First-principles data

Q: What does r2SCAN give for Zr at the Σ5 (210)[001] symmetric tilt grain boundary in bcc Mo (substituting on the most compressed Mo site, one solute atom per 0.89 nm²) (remark: this method missed its lab check)?
A: The solute binding energy relative to a substitutional site in bulk Mo, negative if bound is -0.05 eV.

Task: estimate the r2SCAN result for P at the coincidence-site interface joining Mo(110) to TiN(001) (lowest-energy interstitial position, area per solute 0.84 nm², commensurate at 12:10 surface cells, twist angle of 26.2°, in-plane strains of -1.9% and -4.1% in TiN) (remark: not checked against measurements; an idealized interface, with no sites tried inside the TiN).
Answer: solute binding energy relative to a substitutional site in bulk Mo, negative if bound -2.97 eV